DFT results

crystal & system & functional & remark & ETS − EIS, with the adsorbed state as initial state (IS) [eV] & ETS − E(separated reactants) [eV] \\
\hline
H/Si0.5Ge0.5(100)-(2×1) (two H per dimer, one on each atom) & reaction Ge-H* + BCl3 → Ge-Cl* + BHCl2, 1.22 nm² cell & HSE06-D3(BJ)//r2SCAN+rVV10 & r2SCAN+rVV10 missed its lab check on barriers; one random arrangement of the alloy & 0.44 & 0.05 \\
amorphous TiO2 with 4.1 OH per nm² & reaction O-H* + HfCp2Me2 → O-Hf(C5H5)Me2* + CpH (HfCp2Me2 = bis(cyclopentadienyl)dimethylhafnium), 1.46 nm² cell & r2SCAN+rVV10 & this method missed its lab check on barriers; one patch of a glass that a learned potential made & 1.16 & 0.07 \\